Computed values

Pt2Pd4GeSi2 (space group Amm2) was studied in PBE, where its longest Pt–neighbour distance in the first coordination sphere equals 3.219 Å.

cobalt platinum nickel germanide (Co₂PtNiGe₈) (space group C2/m, No. 12) (biaxially strained by -0.8% in the (001) plane) was studied in r2SCAN, where its longest Pt–neighbour distance in the first coordination sphere equals 2.593 Å and its strain perpendicular to the (001) plane equals 0.890 %.